Computed values

crystal, symmetry, system, method, remark, result
Ag5Al, No. 189, "(10-10) surface, 8.6 Å thick layer", r2SCAN-L, doubtful: it includes the strain energy of another functional's geometry, surface energy γ 1.0 J/m^2
LaIrRhO6, No. 149, -, hybrid DFT (HSE06), not the ground state, maximum site-projected spin moment 1.358 Bohr magnetons